Calculated properties

According to LAK, monoclinic CaPbHfTiO6 in Pm, no. 6 (pressurized to 3 GPa) (remark: doubtful: the cells may differ in a second way, such as a distortion that only some of them made, so their differences needn't come from the stated change) has a volume per atom of 13 Å^3/atom.

According to PET-MAD-S 1.6 (machine-learned potential), InCuO in Cmme (at 6 GPa) has a volume per atom of 14 Å^3/atom.